DFT results

Task: estimate the r2SCAN result for BaIrInGe (#129).
Answer: reflectivity at 450 nm 35 %, reflectivity at 550 nm 51 %, reflectivity at 633 nm 52 % and reflectivity at 650 nm 53 %